Simulation summary

Compound; Case; Method; Remark; PL FWHM (0 K, electron capture, initial charge +3) [eV]
4H-silicon carbide; missing C atom paired with substitutional P on the Si site (V_C–P_Si), on the hexagonal site of Si and the quasi-cubic site of C, net spin 0 μB at charge +3 and 1 μB at charge +2, in a metastable form at charge +2; DD-r2SCAN; "the pair isn't bound at some charges; such values missed their lab check"; 0.37